Crystal, Space group, System, Method, Magnetic moment [μB/atom]
CrZrTaC3, "Imm2, No. 44", "(010) facet, 4.5 Å film", DFT-HSE06, 0.49
HoCuAs2, P4/nmm, -, PBEsol+U+SOC, 0.96